Task: estimate the DFT (LDA) result for SnTe2 in Pa-3 (remark: doubtful: the average over energy may be far from the value at the Fermi level itself, and can even change the other way).
Answer: density of states N(E) averaged over approximately EF ± 0.4 eV 0.462 states/eV per atom

Task: estimate the DFT (PBEsol) result for Re substituting for Ni in B2 NiAl in Pm-3m (1 in 16).
Answer: density of states N(E) averaged over approximately EF ± 0.4 eV 0.469 states/eV per atom

Task: estimate the rMS-RPBEl result for a neutral H interstitial in ScRhIn5 in P4/mmm (28-atom cell).
Answer: density of states N(E) averaged over approximately EF ± 0.4 eV 0.334 states/eV per atom

Q: What does DFT (LDA) give for a neutral In self-interstitial in indium telluride (In₂Te) in P-3m1 (calculated in a cell of 54 atoms) (remark: doubtful)?
A: The density of states N(E) averaged over approximately EF ± 0.4 eV is 0.312 states/eV per atom.

Q: What does DFT (PBEsol) give for the Au-Cu-Sn-Bi compound AuCu₅Sn₄Bi₂ in P3m1?
A: The density of states N(E) averaged over approximately EF ± 0.4 eV is 0.395 states/eV per atom.

Task: estimate the TASK result for Br₂Cl₂Mo in C2/m.
Answer: density of states N(E) averaged over approximately EF ± 0.4 eV 0.315 states/eV per atom, spin polarization near the Fermi level 98.51 % and highest spin moment of any atom 0.937 μB

Q: What does TM give for ordered MnRu₂Sb₀.₅As₀.₅ in P4/mmm?
A: The density of states N(E) averaged over approximately EF ± 0.4 eV is 0.557 states/eV per atom, the spin polarization near the Fermi level is 87.36 % and the highest spin moment of any atom is 3.587 μB.

Q: What does DFT (r2SCAN) give for aluminum hafnium zirconium carbide (Al₄Hf₂ZrC₆) in R-3m?
A: The density of states N(E) averaged over approximately EF ± 0.4 eV is 0.119 states/eV per atom.

Task: estimate the r²SCAN+SOC result for a Ga-on-Ge substitution in hafnium germanide (Hf₂Ge) in I4/mcm (1-in-8 replacement).
Answer: density of states N(E) averaged over approximately EF ± 0.4 eV 0.450 states/eV per atom

Task: estimate the hybrid DFT (HSE06) result for a Ca-on-Y substitution in Y-Ru-Ni compound Y₂RuNi in P4/mmm (1-in-16 replacement).
Answer: density of states N(E) averaged over approximately EF ± 0.4 eV 0.312 states/eV per atom

Task: estimate the AM05 result for neutral antisite Sc on the In sublattice in Sc-Zr-In compound ScZr₉In₂ in P4/mmm (calculated in a cell of 24 atoms).
Answer: density of states N(E) averaged over approximately EF ± 0.4 eV 1.236 states/eV per atom

Task: estimate the DFT (PBEsol) result for zirconium oxide (Zr₃O) in R-3c.
Answer: density of states N(E) averaged over approximately EF ± 0.4 eV 0.608 states/eV per atom

Q: What does DFT (r2SCAN) give for a neutral vacancy on the Cu sublattice (site 2 of 3) in calcium copper zinc germanide (Ca₂Cu₄ZnGe₃) in P-4m2 (calculated in a cell of 30 atoms)?
A: The density of states N(E) averaged over approximately EF ± 0.4 eV is 0.395 states/eV per atom.

Q: What does vdW-DF-C09 give for a P-on-C substitution in C₂SeSnV₄ in P-6m2 (1-in-8 replacement)?
A: The density of states N(E) averaged over approximately EF ± 0.4 eV is 0.736 states/eV per atom.

Task: estimate the OFR2 result for a Mg-on-Ir substitution (site 1 of 2) in Ta-Ir compound TaIr in Pmma (1-in-12 replacement).
Answer: density of states N(E) averaged over approximately EF ± 0.4 eV 0.773 states/eV per atom

Q: What does SG4 give for Te substituting for I (3-fold site) in Rb2NbBr2I4 in C2/m (1 in 16)?
A: The density of states N(E) averaged over approximately EF ± 0.4 eV is 0.674 states/eV per atom.

Task: estimate the BEEF-vdW result for barium rhodium silicide (BaRh₂Si₂) in P2₁/c.
Answer: density of states N(E) averaged over approximately EF ± 0.4 eV 0.340 states/eV per atom

Task: estimate the hybrid DFT (HSE06) result for a neutral Bi self-interstitial in barium osmium bismuth oxide (BaOsBiO₆) in P312 (calculated in a cell of 27 atoms).
Answer: density of states N(E) averaged over approximately EF ± 0.4 eV 0.011 states/eV per atom, net spin magnetisation per cell 6 μB and highest spin moment of any atom 1.376 μB

Task: estimate the DFT (r2SCAN) result for Sr substituting for Ca in CaPd2Sb in Pnma (1 in 8).
Answer: density of states N(E) averaged over approximately EF ± 0.4 eV 0.303 states/eV per atom

Q: What does OFR2 give for a neutral H interstitial in Ir4Ga3Al in P4/mmm (32-atom cell)?
A: The density of states N(E) averaged over approximately EF ± 0.4 eV is 0.299 states/eV per atom.

Task: estimate the r²SCAN+SOC result for an Ag-on-Au substitution (3-fold site) in strontium gold germanide (Sr₂Au₆Ge₃) in P31m (1-in-18 replacement).
Answer: density of states N(E) averaged over approximately EF ± 0.4 eV 0.370 states/eV per atom

Task: estimate the DFT (r2SCAN) result for Ba substituting for Ca in CaPd2P2 in P2/m (1 in 6).
Answer: density of states N(E) averaged over approximately EF ± 0.4 eV 0.332 states/eV per atom

Q: What does HSE12s give for a neutral vacancy on the Si sublattice in CCr₂Si₂Y₂ in C2/m (calculated in a cell of 28 atoms)?
A: The density of states N(E) averaged over approximately EF ± 0.4 eV is 0.375 states/eV per atom.

Task: estimate the M06-SX result for a Ta-on-Zr substitution in ordered Zr₀.₅Ti₀.₅MoSi₂ in Pmm2 (1-in-4 replacement).
Answer: density of states N(E) averaged over approximately EF ± 0.4 eV 0.322 states/eV per atom